Calculated properties

* CHCHCHCCHC(ads) on Rh(111): rev-vdW-DF2 shortest interfacial C–Rh bond, adsorbate C to surface Rh 1.96 Å, longest intra-adsorbate C-C bond length 1.46 Å